Computed values

At the r²SCAN+SOC level, Hg2Mg2S3Se in Pmm2 shows a V/N of 25.0 Å3/atom.